{"formula": "Ti-Nb-Ir compound Ti3Nb3Ir2", "sg": "R32, rhombohedral", "case": "neutral Ir_Ti center, 32-atom host supercell, chemical potentials taken from the elemental phases", "xc": "DFT-PBEsol", "E_f [eV]": -0.13}
{"formula": "Sr2IrZn", "sg": "R3m", "case": "neutral Ir-on-Zn antisite, 28-atom cell, from the pure elements", "xc": "SG4", "remark": "doubtful: it includes the strain energy of another functional's geometry", "E_f [eV]": 0.40}
{"formula": "palladium gold bismuth antimonide Pd3AuBi2Sb6", "sg": "R-3, rhombohedral", "case": "neutral Au_Bi center, 48-atom host supercell, chemical potentials taken from the elemental phases", "xc": "optB88-vdW", "remark": "doubtful: it includes the strain energy of another functional's geometry", "E_f [eV]": 0.23}
{"formula": "PbBiO2F", "sg": "P21/m", "case": "neutral F vacancy, 30-atom cell, from the pure elements", "xc": "DFT (LDA)", "remark": "doubtful: it includes the strain energy of another functional's geometry", "E_f [eV]": 4.59}
{"formula": "YSO", "sg": "Cmce, orthorhombic", "case": "neutral V_Y center, 36-atom host supercell, chemical potentials taken from the elemental phases", "xc": "r2SCAN-L", "remark": "doubtful: it includes the strain energy of another functional's geometry", "E_f [eV]": 9.82}
{"formula": "WMoCu2Al8", "sg": "P312", "case": "neutral Cu vacancy (next to 9 Al and 3 Mo), 36-atom cell, from the pure elements", "xc": "r2SCAN+SOC", "remark": "doubtful: it includes the strain energy of another functional's geometry", "E_f [eV]": 1.22}
{"formula": "Sr-Pd-Zn compound SrPd2Zn", "sg": "C2/m, monoclinic", "case": "neutral V_Zn center (site 2 of 2), 36-atom host supercell, chemical potentials taken from the elemental phases", "xc": "vdW-DF2", "remark": "doubtful: it includes the strain energy of another functional's geometry", "E_f [eV]": 0.50}
{"formula": "AuAl7", "sg": "Fm-3m", "case": "neutral C interstitial, 64-atom cell, Au-rich", "xc": "DFT-PBEsol", "remark": "doubtful", "E_f [eV]": 1.07}
{"formula": "Hf-Pd-In compound HfPd5In4", "sg": "P4/mmm, tetragonal", "case": "neutral V_Pd center (site 2 of 3), 40-atom host supercell, chemical potentials taken from the elemental phases", "xc": "DFT-PBEsol", "E_f [eV]": 1.65}
{"formula": "Sr2PdGa3", "sg": "P-6m2", "case": "neutral Pd interstitial, 24-atom cell, from the pure elements", "xc": "DFT-PBEsol", "E_f [eV]": 0.26}
{"formula": "La-Pd-In compound LaPd3In2", "sg": "P6_3/mmc, hexagonal", "case": "neutral La_i center, 36-atom host supercell, chemical potentials taken from the elemental phases", "xc": "vdW-DF-C09", "remark": "doubtful: it includes the strain energy of another functional's geometry", "E_f [eV]": 1.58}
{"formula": "tin silicide SnSi9", "sg": "I-4, tetragonal", "case": "neutral Si_i center, 30-atom supercell, Sn-rich conditions", "xc": "DFT-PBEsol", "E_f [eV]": 3.10}
{"formula": "AlIn5N4As2", "sg": "P3m1, trigonal", "case": "neutral V_N center (site 1 of 4), 36-atom host supercell, chemical potentials taken from the elemental phases", "xc": "DFT-PBEsol", "E_f [eV]": 0.52}
{"formula": "Na3Ba3PBi2", "sg": "P31m, trigonal", "case": "neutral Na_Ba center, 27-atom host supercell, chemical potentials taken from the elemental phases", "xc": "hybrid DFT (HSE06)", "remark": "doubtful: it includes the strain energy of another functional's geometry", "E_f [eV]": 2.16}
{"formula": "La4Te7", "sg": "Cmm2", "case": "neutral Te vacancy (5-fold site), 33-atom cell, La-rich", "xc": "PET-MAD-S 1.6 (machine-learned potential)", "E_f [eV]": 0.43}
{"formula": "potassium yttrium copper selenide K2Y4Cu4Se9", "sg": "C2/m, monoclinic", "case": "neutral V_Cu center (5-fold site), 38-atom host supercell, chemical potentials taken from the elemental phases", "xc": "hybrid DFT (HSE06)", "remark": "doubtful: it includes the strain energy of another functional's geometry", "E_f [eV]": 1.10}